Computed values

Task: estimate the r²SCAN result for MgIrAs (Pnma).
Answer: 400–700 nm absorption cross section per volume of a sphere in water in the small-particle limit 14 μm²/μm³ and 700–1350 nm absorption cross section per volume of a sphere in water in the small-particle limit 5.4 μm²/μm³

Q: What does r²SCAN give for Sc2MgHf (P4/mmm)?
A: The 400–700 nm absorption cross section per volume of a sphere in water in the small-particle limit is 20 μm²/μm³ and the 700–1350 nm absorption cross section per volume of a sphere in water in the small-particle limit is 5.9 μm²/μm³.

Task: estimate the r²SCAN result for Nb6WIr (Amm2, no. 38).
Answer: 400–700 nm absorption cross section per volume of a sphere in water in the small-particle limit 12 μm²/μm³ and 700–1350 nm absorption cross section per volume of a sphere in water in the small-particle limit 2.9 μm²/μm³

Q: What does r²SCAN give for Mg2Au8Ga (Immm, no. 71)?
A: The 400–700 nm absorption cross section per volume of a sphere in water in the small-particle limit is 19 μm²/μm³ and the 700–1350 nm absorption cross section per volume of a sphere in water in the small-particle limit is 2.8 μm²/μm³.